First-principles data

| compound | symmetry | case | theory | remark | result | measured |
|---|---|---|---|---|---|---|
| PtHfS₄ | C2/m, no. 12 | - | DFT (LDA) | - | calculated Eg 0.21 eV | - |
| SrB₄S₇ | Pmn2₁, no. 31 | barium-on-strontium substitution, sublattice concentration 1/4 | DFT (PBEsol) | - | substitution energy -0.24 eV | - |
| wurtzite InN | P63mc | neutral In vacancy, 36-atom cell | r2SCAN+D3(BJ)-ATM | - | net spin magnetisation per cell 3.053 μB; maximum site-projected spin moment 0.637 μB | - |
| rutile-type ZrO2 | P42/mnm | under +1% of biaxial strain in the (001) plane | DFT (LDA) | - | calculated max. energy gap near EF 3.386 eV; calculated occupied-unoccupied gap 3.386 eV | unstrained ZrO2 (phase not stated): band gap 5.8 eV |
| Ta(001) | Im3̄m, no. 229 | 16.4 Å thick film | AM05 | - | workfunction 3.76 eV | work function 4.15 eV (single crystal, (001) face) |
| Sc2InGaO6 | R3 | - | DFT (PBEsol) | - | single-crystal elastic constant C44 73.30 GPa; VRH Poisson's ratio 0.324; longitudinal wave velocity of the polycrystalline aggregate 7.258 km s⁻¹; polycrystalline shear wave velocity 3.704 km s⁻¹; θD^el 549.3 K | - |
| GaInSe₂ | Pm, no. 6 | - | PBE+D3(BJ) | - | average volume per atom 26.7 Å³ per atom | - |
| Heusler ZrCu2Al | Fm-3m | (110) surface, 6.6 Å film | DFT (PBEsol) | - | mean density of states in a window of roughly ±0.2 eV centred on EF 0.638 states/eV per atom | - |
| wurtzite CdTe(112̄0) | P6₃mc, no. 186 | 11.7 Å thick film | RPBE+D3 | - | conduction band minimum below the vacuum level 3.80 eV | CdTe (cubic, F-43m): electron affinity 4.28 eV |
| Cu₂Ag₂RhCo₃ | P1, no. 1 | - | DFT (LDA) | doubtful: it includes the strain energy of another functional's geometry | Co₂AgCu–Rh₂AgCu mixing energy (Cm endmembers as reference) -7.602 meV atom⁻¹ | - |
| A15 V₃Si | Pm3̄n, no. 223 | niobium-on-vanadium substitution, sublattice concentration 1/24 | MACE-MPA-0 (machine-learned potential) | - | substitution energy 0.39 eV | - |
| TiZrRuN₃ | P3m1, no. 156 | sulfur-on-nitrogen substitution (next to 3 Ru and 3 Ti), x_S = 16.7% | DFT (PBEsol) | - | unit-cell edge length a 3.190 Å; cell length c 7.697 Å; doped-site bond distance d_avg, averaged over the 6 nearest neighbours 2.690 Å; volume change per atom 11.41 % | - |
| YAuSe₂ | P3m1, no. 156 | - | DFT (PBE) | - | bulk modulus B0 31 GPa | - |
| MoW₄(110) | C2/m, no. 12 | 4.2 Å thick film | optB88-vdW | - | workfunction 4.66 eV | - |
| krutaite (CuSe₂) | - | neutral missing selenium atom, selenium-rich, 24 atoms/cell | DFT (PBEsol) | - | energy of formation 0.98 eV | - |
| AlBP₂ | - | 2D form | DFT (PBEsol) | - | mean nearest-neighbour distance 1.963 Å; separation of the outermost nuclei along the surface normal 0.000 Å; average distance from B to its 3 nearest neighbors 1.910 Å; average distance from Al to its 3 nearest neighbors 2.221 Å | - |